DFT results

| formula | symmetry | system | method | remark | result |
|---|---|---|---|---|---|
| O-vacancy defect in a-In-Ga-Zn-O of metal composition In:Ga:Zn = 1:1:2 (atomic) | - | 162-atom cell, configuration 3, Fermi energy at the conduction band edge, ½O₂ reference | HISS | a learned potential made the glass; not checked against measurements | formation plus migration energy for long-range diffusion, from the lowest-energy site, charge state +2 4.70 eV |
| trisilylamine adsorbed on bare β-Ga2O3(010) | - | coverage 0.73 per nm², reacted: split into Si3NH8 (on Ga and O) and H (on Ga), 1 Si-H bond opened | ωB97M-V//r2SCAN+rVV10 | not checked against measurements; the surface is metastable, as it has a lower form; other products may be lower | adsorption energy of the reacted state relative to the gas-phase molecule (negative if exothermic) -3.76 eV |
| surface reaction SiBrCl₃(a) → SiBrCl₂(a) + Cl(a) on the Si termination of TiSi(210) (unit cell axes b < c < a) | - | - | rev-vdW-DF2 | - | transition-state Si–Cl bond length for the bond being broken 2.12 angstrom; transition-state imaginary-mode wavenumber with immobile slab atoms, sign dropped 89 1/cm; Bader charge on the adsorbate in the transition state (net) -0.20 e; zero-point energy correction to the forward activation energy -0.02 eV |
| bare Mo(110) | - | reaction [C4H9S]* + Mo(MeCp)(CO)2(NO) → [C4H9S]Mo(MeCp)(CO)(NO)* + CO (Mo(MeCp)(CO)2(NO) = dicarbonyl(methylcyclopentadienyl)(nitrosyl)molybdenum) at a full inhibitor layer of butanethiol (bound by BuSH → C4H9S* + ½ H2; 5.9 per nm²), less one molecule per cell,, 1.54 nm² cell | optB88-vdW//r2SCAN+rVV10 | not checked against measurements; from a constrained structure, not a true saddle; the top may be a constrained point on the way into the layer | TS energy relative to separated reactants 1.52 eV |
| pristine ruthenium (0001) substrate | - | C atom (bonded to 2 H, O and C) of intact adsorbed SiMe3(OEt), θ = 0.99 nm⁻² | PBEsol ΔSCF on r2SCAN+rVV10 geometries | not checked against measurements; at best metastable, as a reacted form is lower | core-level C 1s binding-energy shift (relative to C bonded to 2 H, O and C in gaseous SiMe3(OEt), after adding the adsorbate-free surface's work function) -0.69 eV |
| transition state of the gas-phase insertion TiCpCl3 + SiCl2 → Ti(SiCl3)CpCl2 | - | singlet pathway | ωB97X-D3(BJ) | - | length of the Ti-Cl bond being cleaved 2.29 angstrom; Ti-Cl Mayer bond order (breaking bond) 0.88; interatomic distance R(Ti-Si) of the incipient bond 3.33 angstrom; Ti–Si Mayer bond order (forming bond) 0.14; interatomic distance R(Si-Cl) of the incipient bond 2.58 angstrom; Si–Cl Mayer bond order (forming bond) 0.38 |
| Y dissolved interstitially in a-SiCN:H with 39% H | - | εF = Eg/2, referenced to the VBM | PBEsol on r2SCAN geometries | not checked against measurements; the glass is a bond-switching model | most stable charge state 1 e |
| gas-phase ion-pair formation e⁻ + RhCp(CO)(PF3) → RhCp(CO)⁺ + PF3⁻ + e⁻ | - | - | r2SCAN-D4//ωB97X-D3(BJ) | not checked against measurements | thermodynamic threshold (T = 0 K) 9.55 eV |
| gas-phase dissociative ionization e⁻ + MoOCl(NEt2) → MoO(NEt2) + Cl⁺ + 2 e⁻ | - | - | ωB97M-V//ωB97X-D3(BJ) | not checked against measurements; a ground state's spin is unsure | thermodynamic threshold (T = 0 K) 17.47 eV |
| the aqueous oxidation of the Ga-N bond of GaCl2(H2O)-NH2 (a cluster model of GaN) by H2O2 | - | 3 further explicit waters, etchant at 1 mol/L, multistep oxidation | LC-ωPBE-D3(BJ)/SMD//B3LYP-D4 | this method missed its lab check; includes the metal's uptake of water; the metal may hold too few waters | free energy of the pre-reaction complex with respect to the isolated reactants at 25 °C 19.2 kJ/mol; G(TS1) − ΣG(isolated reactants) at 25 °C (Ga–O bond formation and 3 H transfers) 65.4 kJ/mol; Gibbs energy with respect to the infinitely separated reactants of the intermediate with the bond intact and a new group other than water coordinated to the metal at 25 °C 28.3 kJ/mol; Gibbs energy of the second transition state relative to the separated reactants (Ga-O forms, N-O forms, Ga-N breaks and O-O breaks, 25 °C) 194.1 kJ/mol; ΔG of the product complex vs. separated reactants (25 °C) -79.0 kJ/mol |
| Al₀.₈₃Sc₀.₁₇N (wurtzite), Ga content 33.3% of cation sites | - | unstressed, disorder represented by a single Al₂₄Ga₁₆Sc₈N₄₈ quasirandom cell | PBEsol | - | vL along c at constant D 8.51 km/s |
| EtOH adsorbed on bare θ-TaN(0001), ending in Ta | - | coverage 1.12 per nm², reacted: split into C2H5O (on Ta) and H (on Ta), 1 O-H bond opened | vdW-DF2 | the same calculation in r2SCAN+rVV10 missed its lab check; the surface is metastable, as it has a lower form; other products may be lower | adsorption energy of the reacted state relative to the gas-phase molecule (negative if exothermic) -3.28 eV |
| amorphous InGaZnO₄ cooled from the melt at 3 K/ps | - | O atom (bonded to 2 In, 1 Ga and 1 Zn; 3.85 Å from the defect) at an O vacancy holding one H (charge -1; as H on metal; the missing O was bonded to 2 Ga and 1 Zn; nearest metals Zn at 1.4 Å, Ga at 1.4 Å, Ga at 2.0 Å, Zn at 3.4 Å and Zn at 3.7 Å) | r²SCAN | not checked against measurements; a learned potential made the glass; it may ionize in a larger cell; metals trap two of the electrons, and in HSE06 such forms are almost never as stable as charge +1; without the cell's charged background, about 0.2 eV higher per unit of positive charge; with the core hole its sign may differ | initial-state O 1s binding energy relative to the average for oxygen in the defect-free film 0.14 eV; initial-state O 1s core-level shift (CLS) from the same atom's binding energy in the pristine structure 0.00 eV |
| reaction cyclo[CH2CH2CHCHCH]* → CpH* + H* on Si-terminated C49-TiSi2(021) (axes a < c < b) | - | - | harmonic transition-state theory on rev-vdW-DF2 | this method missed its lab check on barriers | lg(k_fwd/s⁻¹) at 200 °C 3.6; lg(k_fwd/s⁻¹) at 300 °C 5.3; lg(k_fwd/s⁻¹) at 400 °C 6.5; log10(k_rev/s⁻¹) at 300 °C, per site at unit coverages 5.5 |
| wurtzite Ga₀.₇₅₀Sc₀.₂₅₀N, 180° domain wall, (213̄0) wall plane | - | IDB* wall with one kink per 2.5 unit cells, moving by kink propagation, one random alloy configuration with 216 sites | r2SCAN+rVV10 | not checked against measurements | domain-wall energy 287 mJ/m² |
| an isolated pair of neutral N and Pd atoms | - | lowest electronic state found, head-on collision, by centre-of-mass energy | scalar-relativistic ωB97M-V | not checked against measurements | closest-approach distance at 1000 eV 0.4309 angstrom; closest-approach distance at 3000 eV 0.2792 angstrom |
| the gas-phase ion-pair formation e⁻ + ZnCl(iPr-amd) → ZnCl⁻ + iPr-amd⁺ (rearranged) + e⁻ | - | iPr-amd: N,N'-diisopropylacetamidinato | r2SCAN-D4//ωB97X-D3(BJ) | not checked against measurements | thermodynamic threshold (T = 0 K) 7.26 eV |
| tetragonal rutile O₂Sn | - | gold substitutional on tin (Au_Sn), q = +1, defect density 1×10²⁰ cm⁻³, without phonon-carrier scattering, orientational average | r2SCAN + T-matrix and Boltzmann transport | this method missed its lab check on dopants that give free carriers; the defect's scattering is probably a little low | κL (300 K, defect IFC perturbation only) 41.3 W/m·K |
| Ce-substituted Pca2₁ Hf₀.₅Zr₀.₅O₂, 6.25% of cation sites | - | (111) layer biaxially strained by +1%, one Hf₁₅Zr₁₅Ce₂O₆₄ quasirandom cell, no configurational averaging | r2SCAN+rVV10 | not checked against measurements | calculated bandgap (counting any defect levels) 2.33 eV |
| polar orthorhombic (Pca21) ZrO2 with Y on 6.25% of the cation sites and compensating vacancies on 1.56% of the O sites | - | (111) film at -2% biaxial strain, one quasi-random Zr30Y2O63 cell, single domain, axis 1 the long one and 3 along the polarization as counted from fluorite | LDA | not checked against measurements | piezoelectric constant e33 -2.36 C/m²; piezoelectric constant e31 -0.27 C/m²; piezoelectric constant e32 -1.94 C/m²; piezoelectric constant e15 0.02 C/m²; piezoelectric constant e24 0.87 C/m² |
| pseudomorphic Zn on clean TiN(100) | - | - | r2SCAN+rVV10 | this method missed its lab check on wetting | energy change per atom on transferring metal from its unstrained bulk to monolayer 1 (negative when it wets) 0.53 eV; per-atom energy of added monolayer 2 with the unstrained bulk metal as zero 0.05 eV; per-atom energy of added monolayer 3 with the unstrained bulk metal as zero 0.07 eV; change in surface free energy from the first ML at 0 K, with the metal chemical potential set to the bulk metal 0.96 J/m^2; average energy per atom to desorb the whole first monolayer as free atoms 1.15 eV |
| molybdenite (MoS₂) | P6₃/mmc, #194 | magnesium substitutional on molybdenum (Mg_Mo) | r2SCAN+rVV10 with HSE06 band edges | - | most positive stable charge state 0.00 e; minimum stable charge state -2 e |
| hydroxylated ZrO₂(1̄11) in the monoclinic phase, with 4.5 bridging OH/nm² | - | reaction [C6H5N]H* + MoO2Cl2 → [C6H5N]MoO2Cl* + HCl at a full inhibitor layer of aniline (bound by aniline + OH* → C6H6N* + H2O; 2.3 per nm²), less one molecule per cell,, lateral cell area 1.33 nm², under 10 Pa of gas | transition-state theory on rev-vdW-DF2//r2SCAN+rVV10 | not checked against measurements; an upper limit; with estimated vibrations | log10 of the reactive sticking coefficient at 400 °C 0.0 |
| O vacancy near the interface of SiO₂ on 4H-SiC, polar (0001)/(000-1) faces | - | interface 2, 4H-SiC (0001̄) (C face)/amorphous SiO₂, d = 2.5 Å into the SiO₂, site bonded to 2 Si atoms | HSE06 | one site in one model; one charge is only metastable; this method missed its lab check | trap energy ET − EV for the 0/-1 transition, with respect to the a-SiO₂ valence band 5.94 eV; thermodynamic transition level (0/-1), energy below the conduction band minimum of amorphous SiO₂ 1.54 eV; (-1/-2) charge transition level above the VBM of 4H-SiC 4.10 eV; thermodynamic charge-transition level ε(-1/-2) below the conduction-band minimum of 4H-SiC -0.96 eV; trap energy ET − EV for the -1/-2 transition, with respect to the a-SiO₂ valence band 6.35 eV; thermodynamic transition level (-1/-2), energy below the conduction band minimum of amorphous SiO₂ 1.12 eV |
| non-crystalline In–Ga–Zn oxide with [In]:[Ga]:[Zn] = 2:1:2 | - | In atom (bonded to 6 O; 3.45 Å from the defect) at interstitial H (charge -1; as a hydroxyl; nearest metals Zn at 2.3 Å, Zn at 2.4 Å, In at 2.5 Å, In at 2.7 Å and In at 3.3 Å) | r²SCAN | not checked against measurements; a learned potential made the glass; metals trap two of the electrons, and in HSE06 such forms are almost never as stable as charge +1; includes a lasting rearrangement of the glass; without the cell's charged background, about 0.2 eV higher per unit of positive charge; with the core hole its sign may differ | initial-state In 1s binding energy relative to the average for indium in the defect-free film 0.29 eV; initial-state In 1s core-level shift (CLS) from the same atom's binding energy in the pristine structure -0.13 eV |
| zinc-blende Ge₀.₅Si₀.₅ | - | sulfur substitutional on germanium (S_Ge) | r2SCAN with HSE06 band edges | - | (2+/+) CTL above the VBM 0.32 eV; (2+/+) CTL below the CBM 0.77 eV; (+/0) CTL above the VBM 0.74 eV; (+/0) CTL below the CBM 0.35 eV |
| AlMe2Cl adsorbed on 4H-SiC(000-1), with one H on each top C atom | - | coverage 1.02 per nm², intact | r2SCAN+rVV10 | - | Q_Bader(adsorbate), net 0.00 e; adsorbate-induced shift of the vacuum level 0.14 eV |
| SiO₂(101) (α-cristobalite, OSiMe3: 2.4 nm⁻², OH: 2.4 nm⁻²) | - | O atom (in O2; bonded to O, and to C of the surface; accepting an H bond from O) of reacted O2 (turned into CH3O2 (with CH3 from the slab, on Si)), θ = 0.61 nm⁻² | PBEsol ΔSCF on r2SCAN+rVV10 geometries | not checked against measurements; one of several forms of this termination; other products may be lower; less sure, as electrons probably drifted into a level that the hole pulls down | O 1s core-level shift with respect to O bound to 2 H atoms in gaseous H₂O -0.85 eV |
| amorphous-phase In₂O₃ | - | O atom (bonded to 4 In; 3.98 Å from the defect) at interstitial H (charge -1; as a hydroxyl; nearest metals In at 2.6 Å, In at 2.7 Å, In at 3.0 Å, In at 3.2 Å and In at 3.2 Å) | HSE06 on r2SCAN geometries | such values missed their lab check; a learned potential made the glass; it may ionize in a larger cell; metals trap two of the electrons, and in HSE06 such forms are almost never as stable as charge +1; includes a lasting rearrangement of the glass; the sign means little, as η is near 1 | C_Q (e²qQ/h) of ¹⁷O 1.36 MHz |
| HfZrO4 | P-1 | interstitial P, an ordered alloy, with the pure elements as reservoirs | r2SCAN with HSE06 band edges | a lower state may be missing; not checked against measurements | defect formation energy at mid-gap 2.06 eV; favored charge state for the Fermi level at the gap center 3 e |
| ZnO (wurtzite), Ca content 8.33% of cation sites | - | unstressed, disorder represented by a single Zn₄₄Ca₄O₄₈ quasirandom cell | r2SCAN+rVV10 | not checked against measurements | piezoelectric coupling coefficient kt^2 12.5 % |
| MoSi₂(101̄1) surface reaction SiH₂I₂* → SiHI₂* + H* (hexagonal crystal structure, Si-terminated slab) | - | - | harmonic transition-state theory on RPBE//rev-vdW-DF2 | the saddle is mainly another motion than the bond's breaking; further bonds break past the saddle | log₁₀ of the surface reaction probability per collision from the gas phase at 300 °C -9.6 |